Computed values

## Zn5Ga4Al2 (space group C2/m)
r2SCAN results
Zn 3d contribution to N(E_F) in states per eV per Zn atom: 0.010
Ga 4s contribution to N(E_F) in states per eV per Ga atom: 0.095
Ga 4p contribution to N(E_F) in states per eV per Ga atom: 0.32
Al 3p contribution to N(E_F) in states per eV per Al atom: 0.23